We ran GGA-PBEsol on the LaAuIn(001) surface (space group Pnma) (12.3 Å slab) and found that its surface energy γ is 1.12 J/m^2.

We ran r2SCAN meta-GGA on Co3NiAl3 (space group R3m) (remark: doubtful) and found that its cell volume per atom is 12.3 Å³ per atom.

When neutral antisite S on the W sublattice (next to 6 Te) in ordered WS0.5Te1.5 (space group Pmn2_1) (relative to the pure elements, supercell of 24 atoms) is calculated with rVV10, the energy of formation is 1.38 eV.

When a neutral missing Ge atom in SrCoGe2 (space group R-3m) (relative to the pure elements, supercell of 32 atoms) is calculated with r2SCAN+rVV10 (remark: doubtful: it includes the strain energy of another functional's geometry), the energy of formation is 1.65 eV.